Simulation summary

compound & space group & method & result \\
\hline
HgSb2S4 & C2/m, No. 12 & r2SCAN+rVV10 shifted to the HSE06 gap & refractive index at 589 nm normal to the ab plane 3.40; refractive index along the a axis at 589 nm 3.78; nb(589 nm) 3.95 \\
Mg2SnBr6 & P-31m, No. 162 & r2SCAN+rVV10 shifted to the HSE06 gap & no(589 nm) 2.13; refractive index along the c axis at 589 nm 2.05 \\
C9H14AgN3O5 & P-1, No. 2 & r2SCAN+rVV10 shifted to the HSE06 gap & refractive index for 589 nm light polarised at an angle of 22° to the a-axis 1.60; principal refractive index at 589 nm (31° from b) 1.94; n(589 nm) at 59° from c 2.00 \\
Tl2Pb(TeO3)2 & R-3m & r2SCAN+rVV10 shifted to the HSE06 gap & no(589 nm) 2.33; refractive index along the c axis at 589 nm 2.29 \\
AgGaSiS4 & I-4, No. 82 & r2SCAN shifted to the HSE06 gap & no(589 nm) 2.44; refractive index along the c axis at 589 nm 2.39 \\
YPSe2S2 & P-1, No. 2 & r2SCAN+rVV10 shifted to the HSE06 gap & principal refractive index at 589 nm (40° from b) 2.52; n(589 nm) at 42° from c 2.56; refractive index for 589 nm light polarised at an angle of 20° to the a-axis 2.70 \\
BaCu2(AsO4)2 & P-1, No. 2 & r2SCAN shifted to the HSE06 gap & principal refractive index at 589 nm (44° from b) 1.71; refractive index for 589 nm light polarised at an angle of 22° to the a-axis 1.82; n(589 nm) at 11° from c 1.87 \\
Ba2OSe & Cmc2_1, No. 36 & r2SCAN+rVV10 shifted to the HSE06 gap & refractive index along the a axis at 589 nm 2.14; nb(589 nm) 2.19; refractive index along the c axis at 589 nm 2.12 \\
Rb2BaSnO4 & I-4 & r2SCAN shifted to the HSE06 gap & no(589 nm) 1.75; refractive index along the c axis at 589 nm 1.72 \\
NaGdPd2F8 & I422, No. 97 & r2SCAN shifted to the HSE06 gap & no(589 nm) 1.64; refractive index along the c axis at 589 nm 1.72 \\
Na3Sm2TbTe6 & C2/m, No. 12 & r2SCAN+rVV10 shifted to the HSE06 gap & refractive index at 589 nm normal to the ab plane 2.78; nb(589 nm) 3.11; refractive index along the a axis at 589 nm 3.11 \\
Ca3Cu2Si4O14 & C2/c & r2SCAN shifted to the HSE06 gap & refractive index at 589 nm for light polarized almost perpendicular to the bc plane 1.91; nb(589 nm) 2.01; n(589 nm) at 4° from c 2.15 \\
NaTaN2 & R-3m, No. 166 & r2SCAN shifted to the HSE06 gap & no(589 nm) 3.20; refractive index along the c axis at 589 nm 2.43 \\
Li4MnGeO6 & C2 & r2SCAN+U shifted to the HSE06 gap & refractive index at 589 nm normal to the ab plane 1.99; principal refractive index at 589 nm approximately along b* 2.10; refractive index for 589 nm light polarised at an angle of 6° to the a-axis 2.11 \\
TlHgAsS3 & Cmce & r2SCAN+rVV10 shifted to the HSE06 gap & refractive index along the a axis at 589 nm 2.98; nb(589 nm) 3.07; refractive index along the c axis at 589 nm 3.01 \\
Ba5Ho8Zn4O21 & I4/m & r2SCAN shifted to the HSE06 gap & no(589 nm) 2.01; refractive index along the c axis at 589 nm 2.00 \\